| crystal | symmetry | case | method | result |
|---|---|---|---|---|
| RbAlAsH | P63mc | - | HSE | bulk modulus B 36 GPa |
| tetragonal Pb3CdSe4 | I4/mmm | at 6 GPa | r²SCAN | ΔV/V -8.725 % |